DFT results

Formula, Space group, Theory, Result
Ti4NbCo3, No. 47, r2SCAN meta-GGA, interband ε2 (0.5 eV) 56; interband ε2 (0.75 eV) 37; interband ε2 (1 eV) 35; interband ε2 (1.25 eV) 30; interband ε2 (1.5 eV) 32; interband ε2 (2 eV) 28
Ni12GeB5, No. 71, r2SCAN meta-GGA, interband ε2 (3 eV) 9.6; interband ε2 (5 eV) 7.6
Sc2Pd6B, R-3m, r2SCAN meta-GGA, interband ε2 (0.5 eV) 64; interband ε2 (0.75 eV) 25; interband ε2 (1 eV) 20; interband ε2 (1.25 eV) 18; interband ε2 (1.5 eV) 18; interband ε2 (2 eV) 31
HfNiIrIn, No. 216, r2SCAN meta-GGA, interband ε2 (3 eV) 15; interband ε2 (5 eV) 13
V6MnFe, No. 123, r2SCAN meta-GGA, interband ε2 (0.5 eV) 59; interband ε2 (0.75 eV) 40; interband ε2 (1 eV) 34; interband ε2 (1.25 eV) 31; interband ε2 (1.5 eV) 34; interband ε2 (2 eV) 34
RbYbF3, Pm-3m, r2SCAN meta-GGA, interband ε2 (0.5 eV) 0.24; interband ε2 (0.75 eV) 0.12; interband ε2 (1 eV) 0.09; interband ε2 (1.25 eV) 0.08; interband ε2 (1.5 eV) 0.08; interband ε2 (2 eV) 0.09
Hf2Co3Si4, No. 64, r2SCAN meta-GGA, interband ε2 (0.5 eV) 53; interband ε2 (0.75 eV) 34; interband ε2 (1 eV) 31; interband ε2 (1.25 eV) 29; interband ε2 (1.5 eV) 22; interband ε2 (2 eV) 15
Sr2RhZn3Ge4, No. 115, r2SCAN meta-GGA, interband ε2 (3 eV) 9.1; interband ε2 (5 eV) 8.5
Ti5Ir6In, No. 65, r2SCAN meta-GGA, interband ε2 (0.5 eV) 38; interband ε2 (0.75 eV) 28; interband ε2 (1 eV) 20; interband ε2 (1.25 eV) 22; interband ε2 (1.5 eV) 24; interband ε2 (2 eV) 29
Y6ScTe8, No. 225, r²SCAN+rVV10, interband ε2 (3 eV) 5.3; interband ε2 (5 eV) 9.2
CaPtIn6, No. 123, r2SCAN meta-GGA, interband ε2 (3 eV) 13; interband ε2 (5 eV) 4.1
Ti2Ni3Pd3, No. 47, r2SCAN meta-GGA, interband ε2 (3 eV) 24; interband ε2 (5 eV) 7.2
SrMgNi8Sn4, No. 97, r2SCAN meta-GGA, interband ε2 (3 eV) 10; interband ε2 (5 eV) 8.8
ScMg2Pd2Zn2, No. 12, r2SCAN meta-GGA, interband ε2 (0.5 eV) 30; interband ε2 (0.75 eV) 20; interband ε2 (1 eV) 23; interband ε2 (1.25 eV) 25; interband ε2 (1.5 eV) 36; interband ε2 (2 eV) 18
Ba2Sr2Pt, No. 123, r2SCAN meta-GGA, interband ε2 (3 eV) 5.2; interband ε2 (5 eV) 2.1
SrCu2Sb2, No. 12, r2SCAN meta-GGA, interband ε2 (0.5 eV) 22; interband ε2 (0.75 eV) 20; interband ε2 (1 eV) 19; interband ε2 (1.25 eV) 19; interband ε2 (1.5 eV) 19; interband ε2 (2 eV) 20